Calculated properties

Q: What does DFT (r2SCAN) give for an O atom (bonded to 1 In and 3 Zn; 3.78 Å from the defect) at an O vacancy holding one H (charge -1; as H on metal; the missing O was bonded to 1 In and 3 Zn; nearest metals Zn at 1.7 Å, In at 1.8 Å, Zn at 2.2 Å, Zn at 2.5 Å and Zn at 3.5 Å) in amorphous In-Ga-Zn oxide (In:Ga:Zn = 1:1:2) (remark: such values missed their lab check; a learned potential made the glass; it may ionize in a larger cell; metals trap two of the electrons, and in HSE06 such forms are almost never as stable as charge +1)?
A: The nuclear quadrupole coupling constant C_Q of ¹⁷O is 3.00 MHz and the EFG asymmetry parameter η is 0.28.

Task: estimate the r²SCAN+rVV10 result for the band of the O-H stretch of OH bonded to two Ga (one mode per cell) at the reacting site after the step O-GaMe2* + H2O → O-GaMe(OH)* + CH4 (earlier: GaMe3 binds at O-H and loses Me as CH4) on amorphous InGaZnO4 with 6.9 OH per nm² (1.2 nm² cell) (remark: not checked against measurements; one small patch, and a learned potential made the glass; the product may have lower forms).
Answer: integrated IR absorption intensity per cell, polarised along the surface normal 13 km/mol

Q: What does DFT (r2SCAN) give for an O atom (bonded to 2 Ga and 1 Zn; 3.74 Å from the defect) at interstitial H (charge +1; as a hydroxyl; nearest metals Ga at 2.5 Å, Zn at 2.6 Å, In at 3.0 Å, Zn at 3.0 Å and Zn at 3.1 Å) in In-Ga-Zn oxide (amorphous, 1:3:6 metal atomic ratio) (remark: such values missed their lab check; a learned potential made the glass)?
A: The nuclear quadrupole coupling constant C_Q of ¹⁷O is 5.32 MHz and the EFG asymmetry parameter η is 0.50.

Q: What does harmonic transition-state theory on rev-vdW-DF2 give for the bond scission of adsorbed SiHC(CH3)(NCH3)2 that gives SiC(CH3)(NCH3)2* and H* on nickel (111) (remark: this method missed its lab check on barriers; the saddle is mainly another motion than the bond's breaking; further bonds break past the saddle)?
A: The decadic logarithm of the forward rate coefficient in s⁻¹ at 200 °C is 12.0, the decadic logarithm of the forward rate coefficient in s⁻¹ at 300 °C is 12.1, the decadic logarithm of the forward rate coefficient in s⁻¹ at 400 °C is 12.2 and the common logarithm of the rate constant of the back reaction in s⁻¹ per site, at 300 °C and unit coverages is 11.3.

Task: estimate the RPBE//r²SCAN+rVV10 result for the reaction Ca* + NbF5(g) → [1 Nb in Ca's place, with 3 F adsorbed]* + CaF2(g) at a top Ca atom (originally bonded to 5 O) on clean (100) surface of CaO (1.37 nm² supercell) (remark: not checked against measurements).
Answer: calculated reaction energy of the conversion reaction -1.59 eV

Task: estimate the harmonic transition-state theory on rev-vdW-DF2 result for the reaction Rh(CH2CHCH2)(CO)2* → Rh(CH2CCH2)(CO)2* + H* on Si-terminated MnP-type RhSi(011) (axes b < a < c) precovered with 20.2 Rh per nm² (supercell area of 1.58 nm²) (remark: this method missed its lab check on clean surfaces' barriers; the surface itself rearranges; may be too fast, as any rise to the separated fragments isn't counted).
Answer: common logarithm of the reaction probability per molecule striking the surface from the gas at 300 °C 0.0

Task: estimate the r²SCAN+rVV10 on rescaled r²SCAN geometries result for B at a vacancy trap site in hafnium metal [P6_3/mmc] (B in 6-fold Hf coordination) (remark: not checked against measurements; a site further from the vacancy may bind it more).
Answer: binding energy of interstitial boron to the vacancy excluding ZPE (positive for attraction) -0.04 eV and Eb(B–vacancy) for interstitial B (positive = bound, incl. r²SCAN ZPE) -0.04 eV

Q: What does RPBE//rev-vdW-DF2 give for the iridium (100) surface with adsorbed BH (supercell area of 1.19 nm²) (remark: at best metastable in rev-vdW-DF2)?
A: The average formation energy per adsorbate with respect to BH3 and H2 gases, 23.5 adsorbates/nm² is -1.22 eV.